Calculated properties

HSE06 hybrid DFT predicts that the boron-nitrogen pair (B_Al–Nᵢ) in AlN (aluminium nitride) (charge +2, spin 1/2, about Cs symmetry, nucleus: N with 1 B at 1.47 Å and 3 Al at 1.91 to 2.05 Å, 2.38 Å from the atom with the most spin, mean of 2 alike) has a ¹⁴N HFC principal value Aii (lowest in magnitude) of 3.86 MHz, a nitrogen-14 hyperfine interaction tensor eigenvalue with the middle absolute value of 3.91 MHz, a ¹⁴N HFC tensor principal value of greatest magnitude of 9.09 MHz and a part of the ¹⁴N hyperfine constant a_iso due to core-electron spin polarization of -1.52 MHz.